First-principles data

N12 run on ScInCrWO8 in P3m1 (remark: doubtful: it includes the strain energy of another functional's geometry) finished: enthalpy of mixing ΔH_mix from the P-3m1 end members ScInW₂O₈ and ScInCr₂O₈ = 5.164 meV per atom